DFT results

Compound  Space group  System  Theory  Remark  Formation energy with Fermi level at valence band top (charge +1) [eV]  Formation energy with Fermi level at valence band top (charge -1) [eV]  Formation energy with Fermi level in mid gap [eV]
ordered ZnSe0.25S0.75  No. 215  Gd at the Zn position, ordered alloy, under the most favorable growth conditions for the defect, Δμ_Gd = -3 eV and Δμ_Zn = 0 eV relative to the elemental phases  r²SCAN with HSE06 band edges  the guest's 4f shell is frozen; not checked against measurements  -0.30  5.66  1.22